Calculated properties

- amorphous SiO2 with 4.1 OH/nm², RuO4 adsorbed on a full inhibitor layer of HCOOH (bound by HCOOH + OH* → CHO2* + H2O; 4.1 per nm²), less one molecule per cell,, surface cell area 1.45 nm²: transition-state theory on r2SCAN+rVV10 (remark: not checked against measurements; one patch of a glass that a learned potential made; the slab has a lower form; with estimated vibrations) activation energy of non-dissociative desorption at 250 °C (Arrhenius) 0.61 eV, log10 of the attempt frequency for molecular desorption in s⁻¹ at 250 °C 15.4, log10 of the first-order rate constant for molecular desorption in s⁻¹ at 150 °C 8.2, log10 of the first-order rate constant for molecular desorption in s⁻¹ at 250 °C 9.6, log10 of the first-order rate constant for molecular desorption in s⁻¹ at 350 °C 10.5
- bare Cu(111) surface, tetrakis(dimethylamido)hafnium adsorbed on a full inhibitor layer of diethyl sulfide (bound by Et2S → C4H9S* + ½ H2; 2.7 per nm²), surface cell area 1.48 nm²: transition-state theory on r2SCAN+rVV10 (remark: not checked against measurements; with estimated vibrations) activation energy of non-dissociative desorption at 250 °C (Arrhenius) 0.65 eV, log10 of the attempt frequency for molecular desorption in s⁻¹ at 250 °C 19.1, log10 of the first-order rate constant for molecular desorption in s⁻¹ at 150 °C 11.4, log10 of the first-order rate constant for molecular desorption in s⁻¹ at 250 °C 12.9
- bare Ru(0001) surface, TiCl4 adsorbed on a full inhibitor layer of acetic acid (bound by AcOH → C2H3O2* + ½ H2; 7.6 per nm²), surface cell area 1.57 nm²: transition-state theory on r2SCAN+rVV10 (remark: not checked against measurements; the adsorbed precursor is ionized, so this holds only at about one per cell; with estimated vibrations) activation energy of non-dissociative desorption at 250 °C (Arrhenius) 0.60 eV, log10 of the attempt frequency for molecular desorption in s⁻¹ at 250 °C 16.2, log10 of the first-order rate constant for molecular desorption in s⁻¹ at 150 °C 9.1, log10 of the first-order rate constant for molecular desorption in s⁻¹ at 250 °C 10.4, log10 of the first-order rate constant for molecular desorption in s⁻¹ at 350 °C 11.3
- amorphous HfO2 with 6.7 F per nm², (dimethylamino)trimethylsilane adsorbed, 1.19 nm² cell: transition-state theory on optB88-vdW//r2SCAN+rVV10 (remark: not checked against measurements; one patch of a glass that a learned potential made; the slab has a lower form) activation energy of non-dissociative desorption at 250 °C (Arrhenius) 1.43 eV, log10 of the first-order rate constant for molecular desorption in s⁻¹ at 150 °C 2.4, log10 of the first-order rate constant for molecular desorption in s⁻¹ at 250 °C 5.6, log10 of the first-order rate constant for molecular desorption in s⁻¹ at 350 °C 7.8, log10 of the first-order rate constant for molecular desorption in s⁻¹ at 450 °C 9.4
- a-Si3N4 with 4.3 NH2/nm² and 4.3 NH/nm², MoO2Cl2 adsorbed on a full inhibitor layer of pinacolborane (bound by HBpin + H* → BC6H12O2* + H2; 1.7 per nm²), less one molecule per cell,, surface cell area 1.16 nm²: transition-state theory on r2SCAN+rVV10 (remark: not checked against measurements; one patch of a glass that a learned potential made; the slab has a lower form; with estimated vibrations) activation energy of non-dissociative desorption at 400 °C (Arrhenius) 1.50 eV, log10 of the attempt frequency for molecular desorption in s⁻¹ at 400 °C 17.5, log10 of the first-order rate constant for molecular desorption in s⁻¹ at 250 °C 3.0, log10 of the first-order rate constant for molecular desorption in s⁻¹ at 400 °C 6.3, log10 of the first-order rate constant for molecular desorption in s⁻¹ at 550 °C 8.3
- amorphous Al2O3 with 7.2 × 10¹⁴ F atoms/cm², tricarbonyl(trimethylenemethane)ruthenium adsorbed, surface cell area 1.11 nm²: transition-state theory on ωB97M-V//r2SCAN+rVV10 (remark: not checked against measurements; one patch of a glass that a learned potential made; the slab has a lower form) activation energy of non-dissociative desorption at 250 °C (Arrhenius) 0.94 eV, log10 of the first-order rate constant for molecular desorption in s⁻¹ at 150 °C 6.6, log10 of the first-order rate constant for molecular desorption in s⁻¹ at 250 °C 8.7, log10 of the first-order rate constant for molecular desorption in s⁻¹ at 350 °C 10.2, log10 of the first-order rate constant for molecular desorption in s⁻¹ at 450 °C 11.2
- bare W(110) surface, phenylphosphonic acid adsorbed, surface cell area 1.13 nm²: transition-state theory on optB88-vdW//r2SCAN+rVV10 (remark: not checked against measurements) activation energy of non-dissociative desorption at 250 °C (Arrhenius) 3.64 eV, log10 of the first-order rate constant for molecular desorption in s⁻¹ at 150 °C -23.0, log10 of the first-order rate constant for molecular desorption in s⁻¹ at 250 °C -14.7, log10 of the first-order rate constant for molecular desorption in s⁻¹ at 350 °C -9.1, log10 of the first-order rate constant for molecular desorption in s⁻¹ at 450 °C -5.1
- bare Mo(110) surface, Mo(CO)6 adsorbed on a full inhibitor layer of C6H6 (bound by C6H6 → C6H5* + ½ H2; 2.6 per nm²), surface cell area 1.54 nm²: transition-state theory on optB88-vdW//r2SCAN+rVV10 (remark: not checked against measurements; it binds more strongly between the inhibitors; with estimated vibrations) activation energy of non-dissociative desorption at 250 °C (Arrhenius) 0.51 eV, log10 of the first-order rate constant for molecular desorption in s⁻¹ at 150 °C 10.3, log10 of the first-order rate constant for molecular desorption in s⁻¹ at 250 °C 11.5, log10 of the first-order rate constant for molecular desorption in s⁻¹ at 350 °C 12.3
- clean (100)-oriented TiN surface, Mo(C6H6)2 adsorbed on a full inhibitor layer of acetic acid (bound by AcOH → C2H3O2* + ½ H2; 5.6 per nm²), surface cell area 1.78 nm²: transition-state theory on optB88-vdW//r2SCAN+rVV10 (remark: not checked against measurements; a structure isn't fully relaxed; with estimated vibrations) activation energy of non-dissociative desorption at 250 °C (Arrhenius) 0.57 eV, log10 of the first-order rate constant for molecular desorption in s⁻¹ at 150 °C 9.6, log10 of the first-order rate constant for molecular desorption in s⁻¹ at 250 °C 10.9, log10 of the first-order rate constant for molecular desorption in s⁻¹ at 350 °C 11.8
- bare Co(0001) surface, bis(ethylcyclopentadienyl)ruthenium adsorbed on a full inhibitor layer of (dimethylamino)trimethylsilane (bound by SiMe3(NMe2) → SiC5H14N* + ½ H2; 2.0 per nm²), surface cell area 1.47 nm²: transition-state theory on optB88-vdW//r2SCAN+rVV10 (remark: not checked against measurements; with estimated vibrations) activation energy of non-dissociative desorption at 250 °C (Arrhenius) 0.99 eV, log10 of the first-order rate constant for molecular desorption in s⁻¹ at 150 °C 6.4, log10 of the first-order rate constant for molecular desorption in s⁻¹ at 250 °C 8.7, log10 of the first-order rate constant for molecular desorption in s⁻¹ at 350 °C 10.2